{"compound": "La₂Ni₂Ru", "space_group": "C2/c", "method": "r2SCAN meta-GGA", "average interband ε₂ between 800 and 2500 nm": 36}
{"compound": "Zr₉Pt₁₁", "space_group": "I4/m", "method": "r2SCAN meta-GGA", "average interband ε₂ between 800 and 2500 nm": 45}
{"compound": "NdAgSn", "space_group": "P6₃mc", "method": "r2SCAN meta-GGA", "average interband ε₂ between 800 and 2500 nm": 15}
{"compound": "Sc₃Ru₂Cd", "space_group": "P4/mmm", "method": "r2SCAN meta-GGA", "average interband ε₂ between 800 and 2500 nm": 22}
{"compound": "CoPdPt2", "space_group": "R-3m", "method": "r2SCAN meta-GGA", "average interband ε₂ between 800 and 2500 nm": 53}
{"compound": "Ba₂Pd₃SnSb₄", "space_group": "P4̄m2", "method": "r²SCAN+rVV10", "average interband ε₂ between 800 and 2500 nm": 34}
{"compound": "Hf2ZrNiIr2Al3", "space_group": "Amm2", "method": "r2SCAN meta-GGA", "average interband ε₂ between 800 and 2500 nm": 29}
{"compound": "MgHfPt₆", "space_group": "P4/mmm", "method": "r2SCAN meta-GGA", "average interband ε₂ between 800 and 2500 nm": 29}
{"compound": "HfTi₂C₂", "space_group": "R3̄m", "method": "r2SCAN meta-GGA", "average interband ε₂ between 800 and 2500 nm": 25}
{"compound": "Hf₂NbGe₆", "space_group": "C222", "method": "r2SCAN meta-GGA", "average interband ε₂ between 800 and 2500 nm": 32}
{"compound": "Pd6PtCu5", "space_group": "Cmmm", "method": "r2SCAN meta-GGA", "average interband ε₂ between 800 and 2500 nm": 45}
{"compound": "Ag2SnAsS4", "space_group": "P1", "method": "r2SCAN meta-GGA", "average interband ε₂ between 800 and 2500 nm": 8.0}
{"compound": "Ti₄Ni₅Cu", "space_group": "P4/mmm", "method": "r2SCAN meta-GGA", "average interband ε₂ between 800 and 2500 nm": 39}
{"compound": "Pd₇Ga₂Sn", "space_group": "I4/mmm", "method": "r2SCAN meta-GGA", "average interband ε₂ between 800 and 2500 nm": 50}
{"compound": "CaPd₃Cu₈", "space_group": "P3m1", "method": "r2SCAN meta-GGA", "average interband ε₂ between 800 and 2500 nm": 37}
{"compound": "Hf₄Zr₅", "space_group": "I4/mmm", "method": "r2SCAN meta-GGA", "average interband ε₂ between 800 and 2500 nm": 29}
{"compound": "Zr₃PdPt₂ZnGa₂", "space_group": "Amm2", "method": "r2SCAN meta-GGA", "average interband ε₂ between 800 and 2500 nm": 24}
{"compound": "PrFe₂Si₂", "space_group": "I4/mmm", "method": "r2SCAN meta-GGA", "average interband ε₂ between 800 and 2500 nm": 26}
{"compound": "Sr3Mg2Ga9", "space_group": "Immm", "method": "r2SCAN meta-GGA", "average interband ε₂ between 800 and 2500 nm": 30}
{"compound": "Ti₅GaSb₂", "space_group": "I4/mcm", "method": "r2SCAN meta-GGA", "average interband ε₂ between 800 and 2500 nm": 36}
{"compound": "Li5Pd6Sn", "space_group": "Cmmm", "method": "r2SCAN meta-GGA", "average interband ε₂ between 800 and 2500 nm": 41}
{"compound": "ThCr2Si2-type PrCo₂P₂", "method": "r2SCAN meta-GGA", "average interband ε₂ between 800 and 2500 nm": 27}
{"compound": "Sc₅Co₄In", "space_group": "P4/mmm", "method": "r2SCAN meta-GGA", "average interband ε₂ between 800 and 2500 nm": 22}
{"compound": "MgZr2Sn", "space_group": "I4/mmm", "method": "r2SCAN meta-GGA", "average interband ε₂ between 800 and 2500 nm": 27}